Calculated properties

* Pt₃PdGe₂Si₂ [Pm]: DFT-PBE average Pt-site bond length (first coordination sphere) 2.708 Å
* CoPt₅Si₂Ge [Pm]: DFT-PBEsol average Pt-site bond length (first coordination sphere) 2.763 Å